Computed values

At the r2SCAN ΔSCF on r2SCAN+rVV10 geometries level, a Cl atom (bonded to 3 Rh of the surface) of reacted SiHCl3 (split into Cl2Si (on Rh), H (on Rh) and Cl (on Rh)) on uncovered (111) face of rhodium (coverage 1.01 per nm²) (remark: its lab check passed, but had no case like this; other products may be lower) shows an E<sub>B</sub>(Cl 2p3/2) (E<sub>F</sub> = 0, calibrated to one experimental line) of 198.60 eV.

According to r2SCAN ΔSCF on r2SCAN+rVV10 geometries, a C atom (in C5HF6O2; bonded to H and 2 C) of reacted hexafluoroacetylacetone (enol) (split into C5HF6O2 (on Zn) and H (on O)) on wurtzite ZnO(10-10) hydroxylated to 3.0 terminal and 3.0 bridging OH plus 3.0 adsorbed H<sub>2</sub>O per nm² (coverage 0.75 per nm²) (remark: its lab check passed, but had no case like this; other products may be lower) has a C 1s core-level binding energy (CLBE, from the surface's pre-adsorption vacuum level, aligned to one measured peak) of 289.59 eV.

According to HSE06 on r2SCAN geometries, BP (space group F-43m) doped with 6.7×10²⁰ cm⁻³ Ge occupying 1.56% of the P sublattice (periodic array of neutral dopants, at the undoped r2SCAN lattice, no spin-orbit coupling) (remark: not checked against measurements) has an impurity scattering potential for holes (rms matrix element times cell volume) at q = 0.60 Å⁻¹ and 0.33 eV from the valence band edge of 37 eV Å³.

According to r2SCAN-D4//ωB97X-D3(BJ), the reactant complex (RC) of the oxidative addition PtCl2(CO)(g) + PH3(g) → PtH(PH2)Cl2(CO)(g) (calculated as a singlet) (remark: not checked against measurements) has a H − H(separated reactants) at 298 K of -198.6 kJ mol⁻¹.

According to HSE06 ΔSCF on r2SCAN+rVV10 geometries, a C atom (in C2H6Al; bonded to 3 H and Al; C-Al 1.98 Å) of the adsorbed product of the step O-H* + AlMe3 → O-AlMe2* + CH4 on hydroxylated m-HfO<sub>2</sub>(-111) surface with terminal OH, bridging OH and H<sub>2</sub>O coverages of 2.3, 2.3 and 2.3 nm⁻² (coverage 0.76 per nm²) (remark: not checked against measurements; the product may have lower forms) has a C 1s BE shift from the vapor-phase AlMe3 value for C with bonds to 3 H and Al of -1.24 eV.

According to LAK on r2SCAN geometries, an O atom (bonded to 2 In and 2 Zn; 3.85 Å from the defect) at an O vacancy holding two H (charge 0; as two H on metals; the missing O was bonded to 3 In and 1 Zn; nearest metals In at 1.7 Å, Zn at 2.3 Å, In at 2.4 Å, In at 2.7 Å and In at 3.6 Å) in non-crystalline In-Zn oxide of metal composition In:Zn = 1:3 (remark: such values missed their lab check; a learned potential made the glass; the sign means little, as η is near 1) has a C_Q(¹⁷O) of 1.53 MHz.

At the r2SCAN+rVV10//rev-vdW-DF2 level, the reaction Si3H8* → SiH3SiHSiH3* + H* on Si-terminated TaSi2(10-12) precovered with 7.9 Br per nm² (1.53 nm² cell) (remark: the same calculation in rev-vdW-DF2 missed its lab check on clean surfaces' barriers; the surface itself rearranges; an adsorbed state may be short-lived; the layer has a lower arrangement that the search missed; the layer rearranges into a higher form than its reference, and a lower one may exist; may include a further rebuilding of the surface; only an estimate, as no saddle converged) shows an activation barrier for the back reaction starting from separately adsorbed products of 1.26 eV.

According to r2SCAN+rVV10, HfO<sub>2</sub> (polar orthorhombic, Pca2_1) co-doped with Y on 6.25% and Gd on 6.25% of cation sites, with charge-compensating vacancies on 3.12% of the O sublattice (stress-free, one quasi-random Hf28Y2Gd2O62 cell, uniform polarization reversal through the tetragonal structure) (remark: 4f levels left out) has a V/N<sub>cation</sub> at the transition state of 33.80 Å^3 and a calculated electronic band gap (at the transition state) of 4.44 eV.

According to PBEsol ΔSCF on r2SCAN geometries, Hf<sub>Zr</sub>-La<sub>Zr</sub> in m-ZrO<sub>2</sub> (charge -1, atom: Hf with 7 O at 2.06 to 2.21 Å, part of the defect) (remark: such values missed their lab check, which had only other elements; the frozen core may make Hf's shifts 10 to 20% too large) has a ΔE<sub>B</sub>(Hf 4f) relative to Hf_Zr (q = 0) of -0.18 eV.

According to rev-vdW-DF2, the reaction Mo(cyclo[CCHCHCHCH])* → Mo* + cyclo[CCHCHCHCH]* on Si-terminated hexagonal MoSi2(10-11) (remark: this method missed its lab check; DFT didn't follow the whole path) has an activation energy from the adsorbed reactant of 2.15 eV.

According to HSE06 ΔSCF on r2SCAN+rVV10 geometries, a C atom (in CH6AlN2; bonded to 3 H and Al) of the adsorbed product of the step O-AlMe2* + N2H4 → O-AlMe(NHNH2)* + CH4 (earlier: AlMe3 monomer binds at O-H and loses Me as CH4) on α-cristobalite SiO2(101) with 4.9 single silanols per nm² (coverage 0.61 per nm²) (remark: not checked against measurements; the product may have lower forms) has a C 1s BE shift from the vapor-phase AlMe3 value for C with bonds to 3 H and Al of -0.10 eV.

According to DFT-r2SCAN, an O atom (bonded to 2 In and 1 Ga; 2.65 Å from the defect) at interstitial H (charge +1; as a hydroxyl; nearest metals Ga at 2.2 Å, In at 2.6 Å, In at 3.0 Å, Ga at 3.1 Å and In at 3.2 Å) in non-crystalline In-Ga oxide of metal composition In:Ga = 3:1 (remark: not checked against measurements; a learned potential made the glass; without the cell's charged background, about 0.2 eV higher per unit of positive charge; with the core hole its sign may differ) has an O 1s binding energy shift in the initial-state approximation, relative to the O mean in the pristine film of 0.01 eV and an initial-state ΔBE(O 1s) vs. the same atom without the defect of 0.11 eV.

At the harmonic transition-state theory on optB88-vdW//rev-vdW-DF2 level, the reaction NiCp(NO)* → Ni(NO)* + (Cp)* on Al/Ni-terminated NiAl(110) precovered with 12.8 Al per nm² (0.94 nm² cell) (remark: the same calculation in rev-vdW-DF2 missed its lab check on clean surfaces' barriers; the surface itself rearranges; may be too fast, as any rise to the separated fragments isn't counted) shows a log10 k<sub>f</sub>(200 °C) in s⁻¹ of 12.6, a log10 k<sub>f</sub>(300 °C) in s⁻¹ of 12.7, a log10 k<sub>f</sub>(400 °C) in s⁻¹ of 12.7 and a log10 of the probability of reaction per surface impingement from the gas at 300 °C of 0.0.

According to rev-vdW-DF2, an isolated In adatom on H-terminated Si(100)-(2×1) (one H per dimer atom) (remark: the same calculation in r2SCAN+rVV10 missed its lab check on metal adatoms) has an adatom adsorption energy, E<sub>ads</sub> = E(slab+atom) − E(slab) − E(atom) of -1.104 eV.

According to PBEsol on HSE06 geometries, C on O's site next to Li on Ga's site in beta-Ga2O3 (space group C2/m) (charge +1, spin 1/2, on the Ga site with 6 O at a mean 2.00 Å and the O site with 4 Ga at a mean 2.01 Å, about Cs symmetry, nucleus: Ga with 5 O at 1.91 to 2.00 Å, 3.41 Å from the atom with the most spin, mean of 2 alike) (remark: this charge is never the stable one; the isotropic part lacks core polarization) has a ⁶⁹Ga isotropic hyperfine coupling of 30.0 MHz and a ⁶⁹Ga anisotropic hyperfine parameter b (A∥ = a + 2b) of 1.77 MHz.

At the ωB97M-V/SMD//B3LYP-D4 with no outer waters level, the reaction [Ba(H<sub>2</sub>O)<sub>9</sub>]²⁺ + F⁻ ⇌ [BaF(H<sub>2</sub>O)<sub>7</sub>]⁺ + 2 H<sub>2</sub>O in aqueous solution (remark: this method missed its lab check; the method's mean absolute error on like measurements is 9.3 log units) shows a log10 of the complex formation constant at 25 °C of 8.4 and a standard Gibbs free energy change for the reaction at 25 °C of -47.9 kJ mol⁻¹.

At the ωB97M-V/SMD//B3LYP-D4 with no outer waters level, [La(C<sub>3</sub>H<sub>2</sub>O<sub>4</sub>)(OH)(H<sub>2</sub>O)<sub>6</sub>] dissolved in water (distorted dodecahedral, singlet, ligand bound by 1 carboxyl O; ligand, in any protonation state: malonate) shows a La–O(carboxy) WBI of 0.34, a WBI(La–OH) of 0.51, a smallest Wiberg bond order among the La–OH2 bonds of 0.17 and a largest Wiberg index between lanthanum and any aqua ligand of 0.25.

At the rev-vdW-DF2 level, Al(CH3CH(CH2)CH3)2(iPr-amd) adsorbed on Al/Cu-terminated θ-CuAl2(101) (iPr-amd: N,N'-diisopropylacetamidinate) shows a shortest Al–Cu bond length between adsorbate and surface of 2.51 Å, a shortest adsorbate-surface Al-Al bond length of 3.02 Å, a shortest C–Al bond length between adsorbate and surface of 2.50 Å, a shortest N–Al bond length between adsorbate and surface of 2.01 Å, a largest Al-C bond length inside the adsorbate of 2.02 Å and a longest intra-adsorbate C-C bond length of 1.54 Å.

At the r2SCAN+rVV10 level, a free-standing 4-cation-layer film of hexagonal P-3m1 La<sub>2</sub>O<sub>3</sub> with (0001) faces (indexed on a 3.9 × 3.9 × 6.1 Å cell, 2×2 cell, with 2 × (O added as a peroxide) on each face per 53 Å² cell) (remark: not checked against measurements) shows an average bond distance in metal layer 1 counting inward from the surface (mean of top and bottom) of 2.422 Å and an average bond distance in metal layer 2 counting inward from the surface (mean of top and bottom) of 2.444 Å.

At the RPBE//r2SCAN+rVV10 level, the reaction Cu* + Cl* + TMEDA(g) → Cu vacancy + CuCl(TMEDA)(g) (TMEDA = tetramethylethylenediamine) at a top Cu atom (originally bonded to 3 Cl) on (110) CuCl surface (1.60 nm² cell) (remark: not checked against measurements; the whole slab distorted, so it may not be the real surface) shows an overall reaction energy per atom removed of 0.05 eV.

At the ωB97X-D3(BJ) level, an intermediate of the gas-phase ligand exchange InH2Cl + BH3 → InH3 + BH2Cl (singlet, with both the old and the new bonds) shows a B-Cl internuclear distance for the bond formed in going from reactants to products of 1.98 Å and a Mayer bond order of the new B–Cl bond made by the reaction of 0.75.

According to LAK on r2SCAN geometries, an O atom (bonded to 2 In and 2 Zn; 2.64 Å from the defect) at an O vacancy holding one H (charge +1; as H on metal; the missing O was bonded to 1 In, 1 Ga and 2 Zn; nearest metals Ga at 1.8 Å, Zn at 2.2 Å, In at 2.5 Å, Zn at 2.9 Å and Ga at 3.2 Å) in amorphous In-Ga-Zn oxide (In:Ga:Zn = 1:1:2) (remark: such values missed their lab check; a learned potential made the glass) has a C_Q(¹⁷O) of -2.54 MHz.

At the DFT-r2SCAN level, cubic ScN (space group Fm-3m, no. 225) (in shear on (001) along [110], other stresses relaxed) shows a separation of the scandium–nitrogen neighbours most extended by the load when sheared to 17.5% strain of 2.325 Å.

According to DFT-r2SCAN, an O atom (bonded to 4 Zn; 3.85 Å from the defect) at an O vacancy (charge 0; the missing O was bonded to 2 Ga and 2 Zn; nearest metals Ga at 1.5 Å, Zn at 1.5 Å, Ga at 1.9 Å, Zn at 2.9 Å and Ga at 3.5 Å) in amorphous Ga-Zn oxide (Ga:Zn = 1:2) (remark: not checked against measurements; a learned potential made the glass; with the core hole its sign may differ) has an O 1s binding energy shift in the initial-state approximation, relative to the O mean in the pristine film of 0.07 eV and an initial-state ΔBE(O 1s) vs. the same atom without the defect of 0.01 eV.

According to r2SCAN ΔSCF on HSE06 geometries, a Si atom (bonded to 1 H at 1.50 Å and 3 O at 1.61 to 1.63 Å; bonded to the added H; 1.1 Å into the amorphous SiO2 from the interface) at interstitial H (charge -1; 0.5 Å into the amorphous SiO2 from the interface) in a stack of m-phase HfO<sub>2</sub>(001) on an amorphous SiO<sub>2</sub> layer (remark: atoms' shifts narrowly missed their lab check; one small model of the interface; the frozen core made Si's shifts 12% too large in test molecules) has a Si 2p core-level shift (CLS) referenced to the same atom in the defect-free cell of -0.86 eV.

At the optB88-vdW on rev-vdW-DF2 geometries level, an ordered monolayer of the amine C8H19N (R-NH2 → RNH2*, R = octyl) on bare tetragonal SrTiO3(001), TiO2-ended (remark: not checked against measurements; a small difference, which magnifies errors) shows a differential reaction energy per molecule from 3.30 to 4.95 molecules/nm² (negative = favorable) of -1.7 eV.

At the RPBE//r2SCAN+rVV10 level, the etch step *RuCl + *Cl → RuCl2(g) (the Ru is an adatom, and takes Cl from the terrace) on (110) surface of RuAl with 4.0 terrace Cl per nm² (1.00 nm² cell) (remark: not checked against measurements; its electronic state is in doubt; r2SCAN+rVV10's magnetism here may be an artefact; the open-shell product is less sure) shows an E<sub>rxn</sub> to the isolated products of 3.49 eV and a desorption energy of the gaseous product from its lowest adsorbed form found of 3.10 eV.

At the ωB97M-V/C-PCM//B3LYP-D4 level, the aqueous oxidation of the Si-Ge bond of SiH(GeH3)2-GeH3 (a cluster model of SiGe) by H2O2 with HF (3 further explicit waters, etchant at 1 mol/L, its parts already together, multistep oxidation) (remark: this method missed its lab check; the change with temperature is unreliable; ωB97M-V's barriers for Ge and SiGe are far above those from measured etch rates) shows a lg(k/s⁻¹) per bond from Eyring theory at 80 °C and c(preassociated etchant) = 1 mol/L of -10.9.

According to transition-state theory with Eckart tunneling on ωB97M-V//ωB97X-D3(BJ), the gas-phase insertion SiH(N(CH3)2)3 + SiCl2 → CH3N(CH3)Si(N(CH3)2)(SiHCl2)N(CH3)CH3 (remark: this method missed its lab check on rates; may be far slower at low pressure) has a log10 of the bimolecular rate constant in cm³/(molecule·s) at 100 °C (high-pressure limit) of -20.8, a log10 of the bimolecular rate constant in cm³/(molecule·s) at 200 °C (high-pressure limit) of -19.6, a log10 of the bimolecular rate constant in cm³/(molecule·s) at 300 °C (high-pressure limit) of -18.8 and a log10 of the bimolecular rate constant in cm³/(molecule·s) at 400 °C (high-pressure limit) of -18.3.

At the PBE0-D3(BJ)/SMD//B3LYP-D4 level, the reaction SiF<sub>3</sub>(SiH<sub>2</sub>CH<sub>3</sub>) + HF → SiH<sub>3</sub>(CH<sub>3</sub>) + SiF<sub>4</sub> in aqueous solution (undissociated molecules at 1 mol/L in pure water, no explicit solvent) (remark: checked against only a few measurements; the continuum hydrates HF too weakly) shows a ΔG of reaction (25 °C) of -111.7 kJ mol⁻¹.

According to LAK on r2SCAN geometries, an O atom (bonded to 3 Ga at 1.85 to 2.10 Å) in non-crystalline Ga-Zn oxide of metal composition Ga:Zn = 2:1 (defect-free, quenched sample 5) (remark: such values missed their lab check; a learned potential made the glass) has a C_Q(¹⁷O) of 5.07 MHz.

According to PBE0-D3(BJ)//ωB97X-D3(BJ), the gas-phase silylation reaction CoCl<sub>2</sub> + Si<sub>2</sub>H<sub>6</sub> → Co(SiH<sub>3</sub>)Cl + SiH<sub>3</sub>Cl (remark: not checked against measurements) has an enthalpy of reaction at 298 K of 52.6 kJ mol⁻¹.